First-principles data

Crystal	Space group	Functional	Remark	Total magnetic moment per atom [μ_B/atom]
Sc$_2$ZrCdB$_4$	No. 187	r2SCAN	the magnetic order is undecided	0.1
InSiAsO$_6$	No. 10	HSE06	-	0.0